Simulation summary

According to HSE06, an As vacancy near the interface of HfO2 on In-terminated InAs(001) (5.0 Å into the InAs from interface 1, the upper cation-terminated (001) face of InAs against HfO2, at a site bonded to 4 In) (remark: one site in one model; this method missed its lab check) has an isotropic 115In hyperfine splitting constant of the atom bearing the most spin density, in the +2 charge state of 2205.8 MHz.